Calculated properties

r2SCAN meta-GGA gives an H atom (of a hydroxyl; nearest O at 1.027 and 1.59 Å; its O has Ga at 1.91 Å (which has 4 O), Zn at 2.03 Å (4 O), Zn at 2.12 Å (4 O)) at interstitial H (charge -1; as a hydroxyl; nearest metals Zn at 2.5 Å, Ga at 2.5 Å, Zn at 2.5 Å, Ga at 2.6 Å and Ga at 3.0 Å) in amorphous Ga-Zn oxide (Ga:Zn = 1:1) (remark: such values missed their lab check, which had only other elements; a learned potential made the glass; metals trap two of the electrons; includes a lasting rearrangement of the glass) a ²H quadrupole coupling C_Q (eQV_zz/h) of 0.141 MHz and an asymmetry parameter of the nuclear quadrupole interaction of 0.03. HSE06 on r2SCAN geometries predicts that an H atom (neighbours Zn at 1.61 Å (which has 3 O), In at 2.02 Å (4 O); nearest O at 2.59 and 2.65 Å) at an O vacancy with one H 2.1 Å away (charge -1; as H on metal; the missing O was bonded to 2 In, 1 Ga and 1 Zn; the metals nearest to the vacant site are In at 1.3 Å, In at 2.1 Å, Ga at 2.3 Å, Zn at 2.7 Å and Ga at 3.4 Å) in amorphous InGaZnO4 (cooled at 3 K/ps) (remark: such values missed their lab check, which had only other elements; a learned potential made the glass; metals trap two of the electrons, and in HSE06 such forms are almost never as stable as charge +1) has a ²H quadrupole coupling C_Q (eQV_zz/h) of 0.064 MHz and an asymmetry parameter of the nuclear quadrupole interaction of 0.25. LAK on r2SCAN geometries gives an H atom (of a hydroxyl; nearest O at 1.019 and 1.48 Å; its O has Ga at 1.94 Å (which has 3 O), Ga at 2.03 Å (6 O), Zn at 2.10 Å (5 O)) at interstitial H (charge -1; as a hydroxyl; nearest metals Zn at 2.5 Å, Ga at 2.5 Å, Ga at 2.6 Å, Ga at 2.6 Å and Ga at 2.8 Å) in a-GaZnO (Ga:Zn = 5:1) (remark: such values missed their lab check, which had only other elements; a learned potential made the glass; metals trap two of the electrons) a ²H quadrupole coupling C_Q (eQV_zz/h) of 0.144 MHz and an asymmetry parameter of the nuclear quadrupole interaction of 0.05.